Within detailed balance with unit sticking on r²SCAN+rVV10//rev-vdW-DF2, AlH₂(N(CH₃)₂)/W(110) (remark: the same calculation in rev-vdW-DF2 missed its lab check on binding energies) is found to have a log10 of the desorption rate constant in s⁻¹ at 200 °C of -23.1, a log10 of the desorption rate constant in s⁻¹ at 300 °C of -15.9 and a log10 of the desorption rate constant in s⁻¹ at 400 °C of -10.8.